| crystal | space group | lab value | functional | heat of formation [eV/atom] |
|---|---|---|---|---|
| chalcopyrite manganese germanium diarsenide | - | - | DFT (PBE) | 0.02 |
| Na3ScCl6 | P21/c | - | DFT (r2SCAN) | -2.24 |
| U2Be | P6/mmm, #191 | - | DFT (r2SCAN) | -0.03 |
| CsNi2F6 | Fd-3m, #227 | - | r2SCAN+U | -2.37 |
| LuScAu2 | Fm-3m, #225 | - | DFT (PBE) | -0.83 |
| Fe2PtCl8 | C2/m | - | r2SCAN+U+rVV10 | -0.82 |
| GdOsSi3 | I4mm | - | DFT (r2SCAN) | -0.62 |
| costibite CoSbS | Pmn21 | - | r2SCAN+rVV10 | -0.39 |
| CrOCl | Pmmn | formation enthalpy = -139 kcal/mol | DFT (r2SCAN) | -2.01 |
| ZrPtSi | Pnma, #62 | - | DFT (PBE) | -1.17 |
| Ni2UO6 | P312 | - | r2SCAN+rVV10 | -2.02 |
| Li3ZnAlS4 | P2_1, #4 | - | r2SCANh | -1.38 |
| NpPdAs | P63/mmc | - | DFT (r2SCAN) | -1.12 |
| Mn2TiSi | Fm-3m, #225 | - | DFT (r2SCAN) | -0.41 |
| Ca2LaFe3O8 | Pmc2_1, #26 | - | r2SCAN+U | -2.60 |
| LuAgSi | P-62m, #189 | - | DFT (r2SCAN) | -0.59 |
| VCoB2 | Amm2 | - | DFT (r2SCAN) | -0.48 |
| NaMgFeF6 | Pm, #6 | - | r2SCAN+U | -3.12 |
| Li2VO2 | P-3m1, #164 | - | hybrid DFT (HSE06) | -2.13 |
| Ba2LuNbO6 | I4/m | - | r2SCANh | -3.42 |
| BaNbO2N | P3_121, #152 | - | DFT (PBE) | -2.26 |
| Pb2TaMoO6 | C2/m, #12 | - | r2SCAN+U | -2.19 |
| Rb2KCrO4 | P-1, #2 | - | r2SCAN+U | -1.99 |
| MgB2ON2 | Cmc21 | - | DFT (r2SCAN) | -1.61 |
| TiBH | P6_3/mmc, #194 | - | DFT (PBE) | -0.77 |
| BaMgTaN3 | Imm2, #44 | - | DFT (r2SCAN) | -1.29 |
| BaPt2Be2 | I4/mmm, #139 | - | DFT (PBE) | -0.54 |
| LiBa4Sb3O12 | Im-3m, #229 | - | DFT (r2SCAN) | -2.38 |
| YAgGe | P-62m, #189 | - | DFT (r2SCAN) | -0.72 |
| CaNi2Ge2 | I4/mmm, #139 | - | DFT (r2SCAN) | -0.56 |
| MnVF5 | C2/m | - | r2SCAN+U | -3.05 |
| KAu5S4 | I4/m, #87 | - | hybrid DFT (HSE06) | -0.28 |